DFT results

We ran r²SCAN+U on KBaCoF6 in No. 216 and found that its four-phonon contribution to the total scattering rate of heat-carrying phonons at 300 K (BTE, r2SCAN+U) is 24 %.

When Na2BiSb in No. 225 is calculated with r2SCAN, the square root of the Fermi-surface average of v_F² is 13.47 10⁵ m/s.